According to r2SCAN+rVV10, the band of the C-O stretch of O bonded to C and Hf (mixed with the Si-O stretch of O bonded to Hf and Si; the lower in wavenumber of 2 such; one mode per cell) at the reacting site after the step O-HfCl3* + iPrOH → O-HfCl2(OiPr)* + HCl (earlier: HfCl4 binds at O-H and loses Cl as HCl) on α-cristobalite SiO2(101) surface with 4.9 single silanol groups per nm² (cell covering 1.6 square nanometres) (remark: such values missed their lab check in r2SCAN+rVV10; the product may have lower forms) has a harmonic wavenumber of 1029 cm-1.